## tantalum interfacial diffusion at the coincidence-lattice interface of Cu(111) against Si3N4(0001) in its β phase, 9:1 heterointerface supercell, azimuthal angle 0°, misfit strain of -0.3% and -0.3% accommodated in Si3N4
RPBE results
remark: the same calculation in r2SCAN missed its lab check; an idealized interface
energy difference between substitutional Ta and the most stable state of Ta there: 0.00 eV
relative energy of the substitutional Ta–vacancy pair on Cu sites, referenced to the most stable Ta state there: 0.29 eV
energy of the Ta interstitial/interstitialcy relative to the lowest-energy Ta configuration there: 0.20 eV